Compound; Symmetry; Case; Theory; Remark; Result
Ba2InSi3; Cm; on the lattice of Ba2InGa3; PBEsol; -; "average distance from each atom to its closest neighbor 2.816 angstrom; mean bond length between the Si site and its 4 nearest neighbours 2.857 angstrom"
orthorhombic tantalum pentoxide (Ta2O5); Pmmn; +3% uniaxial strain along [010]; r2SCAN; doubtful: two programs disagree under PBEsol; "average distance from each atom to its closest neighbor 1.939 angstrom; minimum distance from O to its nearest neighbors 1.919 angstrom"
tetragonal ScZr3Al2; P-4m2; on the lattice of ScZr3Sn2; r2SCAN; -; "average distance from each atom to its closest neighbor 2.981 angstrom; mean bond length between the Al site and its 9 nearest neighbours 3.014 angstrom"
orthorhombic TaPt2; Cmcm; +3% shear strain between [001] and [100]; r2SCAN; -; "average distance from each atom to its closest neighbor 2.712 angstrom; minimum distance from Pt to its nearest neighbors 2.712 angstrom; maximum first-shell bond length around platinum 3.191 angstrom"
trigonal ordered Ba0.5Ca0.5ZnGe; P-3m1; on the lattice of BaCaZn2Sn2; r2SCAN; -; "average distance from each atom to its closest neighbor 2.939 angstrom; mean bond length between the Ge site and its 3 nearest neighbours 2.680 angstrom"
ilmenite-type magnesium titanate; -; +3% biaxial strain in the (11-20) plane, other dimensions held; r2SCAN; -; "average distance from each atom to its closest neighbor 1.916 angstrom; minimum distance from O to its nearest neighbors 1.866 angstrom; maximum first-shell bond length around oxygen 2.234 angstrom"
monoclinic lanthanum zirconate (La2Zr2O7); C2/m; on the lattice of Y2Zr2O7; r2SCAN; -; "average distance from each atom to its closest neighbor 2.015 angstrom; mean bond length between the La site and its 6 nearest neighbours 2.346 angstrom"
rhombohedral ordered Cd0.6Mg0.4Se; R3m; +1.2% shear strain between [1-100] and [11-20]; HSE06; -; "average distance from each atom to its closest neighbor 2.614 angstrom; minimum distance from Mg to its nearest neighbors 2.576 angstrom; maximum first-shell bond length around magnesium 2.609 angstrom"
monoclinic GaSeF; P2_1/m; -; r2SCAN+D3(BJ); doubtful; "average distance from each atom to its closest neighbor 1.978 angstrom; a 5.213 angstrom; cell length c 6.540 angstrom; conventional unit cell angle β 104.7 degrees; mean first-shell distance at the F site 1.758 angstrom"
trigonal Cu3Ir4Sn2; P-3m1; on the lattice of Cu3Ir4Ge2; r2SCAN; -; "average distance from each atom to its closest neighbor 2.529 angstrom; mean bond length between the Sn site and its 8 nearest neighbours 2.572 angstrom"
LaAu4ZnIn; I-4m2; on the lattice of SrAu4ZnIn; PBEsol; -; "average distance from each atom to its closest neighbor 2.806 angstrom; mean bond length between the La site and its 20 nearest neighbours 3.478 angstrom"
trigonal ordered In0.5Ga0.5S0.5Se0.5; P3m1; +1.5% biaxial strain in the (0001) plane, other dimensions held; r2SCAN+D3(BJ); -; "average distance from each atom to its closest neighbor 2.514 angstrom; minimum distance from Se to its nearest neighbors 2.606 angstrom; maximum first-shell bond length around selenium 2.606 angstrom"